First-principles data

At the optB88-vdW level, Ba2TiNbO6 (P4/mmm) (+2% biaxial strain in the (001) plane, other dimensions held) shows a density of states within about 0.2 eV of the Fermi level of 0.236 states/eV per atom, an energy relative to the unstrained cell of 12.25 meV/atom and a mean in-plane stress, positive in tension of 7.390 GPa. According to DFT (PBE), Zr9V4Ni (P63/mmc) has a lattice constant a of 8.846 Å and a lattice constant c of 8.075 Å. At the DFT (PBE) level, MoNbN2 (P-6m2) (+1.6% uniaxial strain along [0001], other dimensions held) shows a calculated band gap of 0.00 eV. At the hybrid DFT (HSE06) level, Na6O2BrI (P4/mmm) (+1% biaxial strain in the (100) plane) shows a calculated smallest direct gap of 3.165 eV. At the DFT (r2SCAN) level, Mg3ZnS4 (C2/m) shows a volume of 17.2 Å³/atom. At the DFT (PBE) level, Hf3Zr3Ge2O16 (C2) shows a calculated smallest direct gap of 4.259 eV. According to PBE+D4, In4TeSe2S (P3m1) (P3m1 order with 12% unlike pairs) has a formation energy of -0.43 eV/atom. According to DFT (PBE), TaMn4Al8 (I4/mmm) has a density of 5.659 g/cm³, a mean distance to the nearest neighbour of 2.536 Å, a lattice constant a of 8.616 Å, a lattice constant c of 4.875 Å and a mean distance from the Ta site to its 20 nearest neighbours of 3.110 Å. At the DFT (PBEsol) level, Pt3Cu2Hg3 (P4mm) shows a calculated band gap of 0.00 eV. At the HSE06@PBE level, RbKS3 (Cmc21) (+3% uniaxial strain along [001], other dimensions held) shows a calculated band gap of 2.38 eV. According to SevenNet-l3i5+D3(BJ) (machine-learned potential), scandium aluminate (ScAlO3) (Cm) (+2% biaxial strain in the (100) plane) has an energy relative to the unstrained cell of 3.753 meV/atom and a mean in-plane stress, positive in tension of 2.855 GPa. At the DFT (PBE) level, Mg4PCl5 (P-62m) shows an elastic constant C33 of 82.37 GPa, an elastic constant C44 of 17.49 GPa, a Poisson's ratio (Hill average) of 0.335, a longitudinal speed of sound in a polycrystal of 4.965 km/s, a transverse speed of sound in a polycrystal of 2.475 km/s and an elastic Debye temperature of 282.4 K.